Computed values

surface dissociation step TiH(NH)* + * → Ti(NH)* + H* on N/Ti-terminated TiN(100) | rev-vdW-DF2 | TS Ti···H distance (bond cleavage) 3.61 Å | ν‡ (magnitude of the imaginary frequency, fixed slab) 436 cm⁻¹ | q_Bader(ads) at the TS -0.41 e | zero-point energy correction to the forward activation energy -0.09 eV